Calculated properties

We ran HSE06 on monoclinic Ca₂HfPbO₆ [P2₁/c] and found that its cell volume per atom is 13.1 Å3/atom.